First-principles data

Q: What does r²SCAN give for substitutional P on Co sites at the CoSi(001)/TiN(111) interface (B20 CoSi, N-terminated TiN) (substitutional at the most loosely packed Co site, 1.15 nm² per solute, 6:15 supercell matching, rotation 0°, in-plane strain in TiN of 1.5% and -2.4%) (remark: not checked against measurements; an idealized interface, with no sites tried inside the TiN; r2SCAN probably overstates its magnetism; may not be fully relaxed; the host has moments that may be an artifact; the interface was relaxed in a higher electronic state)?
A: The segregation energy from a substitutional site in bulk CoSi (negative if bound) is -3.48 eV.